At the PBEsol level, the band of the antisymmetric deformation of GeH3 bonded to Si (2 modes per cell) at the reacting site after the step GeH4(g) → GeH3* + H* (at two bonded surface atoms (bare Si and bare Si)) on otherwise H-covered Si(110) (1.3 nm² cell) (remark: the product may have lower forms) shows a harmonic wavenumber (intensity-weighted mean) of 836 cm-1.

According to r2SCAN+rVV10, the band of the symmetric N-H stretch of NH2 bonded to Si (4 modes per cell) at the reacting site after the step N-H* + HfCl4 → N-HfCl3* + HCl on α-cristobalite SiO2(101) slab bearing 4.9 NH2 per square nanometer of surface (1.6 nm² cell) (remark: such values missed their lab check in r2SCAN+rVV10; one of several forms of this termination; the product may have lower forms) has a harmonic wavenumber (intensity-weighted mean) of 3468 cm-1, an anharmonic wavenumber (Morse estimate) of 3305 cm-1 and a harmonic wavenumber with D in place of H of 2513 cm-1.